Computed values

Q: What does HSE12+SOC give for Y6Au4AlGa (I4/mmm)?
A: The volume per atom is 23.1 Å3/atom.

Q: What does r2SCAN give for a (1 1 0)-oriented ordered Hf0.8Zr0.2C surface (I4/mmm) (9.2 Å slab)?
A: The average DOS within approximately ±0.2 eV of the Fermi level is 0.134 states/eV per atom.

Q: What does PET-OMat-S (machine-learned potential) give for V2Ir3Zn (P4/mmm)?
A: The lowest ω_opt(Γ) (< 0 if imaginary) is 66.26 cm⁻¹.

Q: What does PET-OMat-S (machine-learned potential) give for a (1 0 0)-oriented Cs2VF4 surface (I4/mmm) (4.2 Å slab) (remark: not the ground state)?
A: The γ_surf is 0.30 J/m^2.

Q: What does r2SCAN give for Ga substituting for Si (Ga_Si) (site 4 of 4) in CoPd3Si4 (Pm) (substitution level 1/16)?
A: The ΔE_sub is -0.07 eV.

Task: estimate the PBEsol result for Mg3Zn2Sn (P4/mmm).
Answer: volume per atom 19.3 Å3/atom

Q: What does r²SCAN+D3(BJ)+SOC give for a (1 0 0)-oriented α-YSF surface (P4/nmm) (14.9 Å slab)?
A: The EA is 3.71 eV.

Task: estimate the r2SCAN result for a (1 0 0)-oriented SrIrGe3 surface (I4mm) (8.9 Å slab).
Answer: average DOS within approximately ±0.2 eV of the Fermi level 0.451 states/eV per atom

Task: estimate the PBEsol result for HfTaNiSi2 (C2/m).
Answer: Θ_D (elastic) 425.8 K

Q: What does PBEsol give for the neutral Ba self-interstitial (Ba_i) in BaZn2Bi2 (I4/mmm) (25-atom supercell)?
A: The average DOS within approximately ±0.4 eV of the Fermi level is 0.352 states/eV per atom.

Task: estimate the vdW-DF-cx result for a (1 0 1)-oriented Ag2Cu3 surface (I4/mmm) (8.2 Å slab).
Answer: average DOS within approximately ±0.2 eV of the Fermi level 0.341 states/eV per atom

Q: What does r²SCAN+rVV10 give for Br substituting for Te (site 3 of 3) in GeBi4STe6 (P-3m1) (1 in 18)?
A: The ΔE_sub is -0.22 eV.

Task: estimate the r2SCAN result for La6ZnIn5 (Cmmm) (remark: doubtful: it includes the strain energy of another functional's geometry).
Answer: ΔE_f -0.58 eV atom⁻¹

Task: estimate the MEAM (force field) result for Cr8Co (I4/mmm).
Answer: Voigt–Reuss–Hill shear modulus 103.8 GPa, E_Hill 263.0 GPa, c11 294.6 GPa, c12 128.9 GPa, c13 124.7 GPa and c33 346.1 GPa

Task: estimate the HSE06 result for a (1 1 0)-oriented K2YO6I surface (Fm-3m) (11.6 Å slab).
Answer: calculated bandgap 3.48 eV

Q: What does mBEEF give for Pt substituting for Sn (Pt_Sn) in NiAs-type SnCu (P6_3/mmc) (substitution level 1/16)?
A: The average DOS within approximately ±0.4 eV of the Fermi level is 0.341 states/eV per atom.